Compound; Symmetry; System; Functional; Remark; Result
Hf2PdN; Cmcm; +3% uniaxial strain along [100]; MS1; -; density of states within about 0.2 eV of the Fermi energy 0.610 states/eV per atom
orthorhombic In₂GaP₂As; No. 71; at 5 GPa; DFT-PBEsol; -; density of states within about 0.2 eV of the Fermi energy 0.484 states/eV per atom
tetragonal Ta₇Mo; No. 123; (001) plane strained biaxially by -1%; DFT-r2SCAN; -; "density of states within about 0.2 eV of the Fermi energy 1.164 states/eV per atom; average in-plane stress (tensile positive) -2.912 GPa"
rhombohedral Mg₄AuCu₂Ga; No. 166; -; HSEsol; -; density of states within about 0.2 eV of the Fermi energy 0.238 states/eV per atom
rhombohedral Si₅CSn₄; No. 160; at 3 GPa; DFT-r2SCAN; -; density of states within about 0.2 eV of the Fermi energy 0.059 states/eV per atom
hexagonal Zr₄InSiC₂; No. 187; -; DFT-r2SCAN; -; density of states within about 0.2 eV of the Fermi energy 0.360 states/eV per atom
rhombohedral V₂S₃; No. 167; -; DFT (LDA); -; density of states within about 0.2 eV of the Fermi energy 0.615 states/eV per atom
tetragonal Zr₅Ni₄Al; No. 83; +0.8% axial strain in the [110] direction; DFT-PBEsol; -; "density of states within about 0.2 eV of the Fermi energy 0.703 states/eV per atom; elastic strain energy 0.342 meV/atom; longitudinal stress in uniaxial tension (+) or compression (−) 0.985 GPa"
tetragonal Ba₂IrRhTa₂F₂; No. 115; -; DFT-PBEsol; -; density of states within about 0.2 eV of the Fermi energy 0.809 states/eV per atom
orthorhombic Y₂GaAl₄Si; No. 38; (001) plane strained biaxially by +0.75%; DFT-r2SCAN; -; "density of states within about 0.2 eV of the Fermi energy 0.227 states/eV per atom; elastic strain energy 0.567 meV/atom; average in-plane stress (tensile positive) 0.726 GPa"
monoclinic ZrTaSnTe₆; No. 8; -; HSEsol; -; density of states within about 0.2 eV of the Fermi energy 0.202 states/eV per atom
trigonal TiVCrN₃; No. 156; -; DFT (LDA); -; "density of states within about 0.2 eV of the Fermi energy 0.691 states/eV per atom; near-E_F spin polarization 14.63 %; largest atomic spin magnetic moment 1.660 Bohr magnetons"
tetragonal Hf₅Hg₄Al; No. 123; -; r2SCAN+SOC; -; density of states within about 0.2 eV of the Fermi energy 0.782 states/eV per atom
tetragonal CrFe₅Tl₂; No. 139; -; DFT-r2SCAN; doubtful; "density of states within about 0.2 eV of the Fermi energy 0.676 states/eV per atom; near-E_F spin polarization -47.26 %; second-order elastic constant C11 181.6 GPa; second-order elastic constant C12 25.25 GPa; second-order elastic constant C13 73.38 GPa; second-order elastic constant C33 122.3 GPa"
Ru3Ni; P4/mmm; -; DFT-HSE06; -; "density of states within about 0.2 eV of the Fermi energy 0.886 states/eV per atom; mean Fermi speed 5.678 10⁵ m/s"
monoclinic Y₄SSe₅; No. 12; at the lattice parameters of Sc₄SSe₅; DFT-r2SCAN; -; density of states within about 0.2 eV of the Fermi energy 0.110 states/eV per atom